compound & space group & functional & ¹²¹Sb quadrupole coupling constant [mm/s] \\
\hline
rhombohedral Sr2Fe3Sb(PO4)6 & R3, #146 & r²SCAN+rVV10 & 0.74 \\
monoclinic Sr2CoSbO6 & C2/m, #12 & r²SCAN+rVV10 & 3.17 \\
pyrite-type gold diantimonide & - & r2SCAN & 1.07 \\